Simulation summary

one-shot HSE06 on r2SCAN+rVV10 orbitals and geometries gives a free-standing (-111) film of 8 cation layers cut from monoclinic (P21/c) ZrO2 (with 4 H2O taken up on each face per 44 Å² cell) (remark: this method missed its lab check; some molecules are loosely bound and turn easily; sensitive to the arrangement of H; the k-mesh can miss a band edge) an ionisation energy (from the bulk band edge, face with the higher vacuum level) of 6.36 eV and an ionisation energy (from the bulk band edge, face with the lower vacuum level) of 6.31 eV. one-shot HSE06 on r2SCAN+rVV10 orbitals and geometries predicts that a free-standing (010) slab of monoclinic (P21/c) Hf0.5Zr0.5O2 with 6 cation layers (Hf and Zr in alternate planes, bare) (remark: this method missed its lab check; the k-mesh can miss a band edge) has an ionisation energy (from the bulk band edge, mean of both faces) of 8.89 eV. r2SCAN+rVV10 predicts that a free-standing (010) film of 6 cation layers cut from antipolar orthorhombic (Pbca) HfO2 (indexed on a 10.0 × 5.2 × 5.0 Å cell, with 5 H2O taken up on each face per 50 Å² cell) (remark: not checked against measurements; some molecules are loosely bound and turn easily; sensitive to the arrangement of H; the k-mesh can miss a band edge) has an ionisation energy (mean of both faces) of 5.97 eV, an electron affinity (mean of both faces) of 1.00 eV and a calculated band gap (counting any surface states) of 4.97 eV.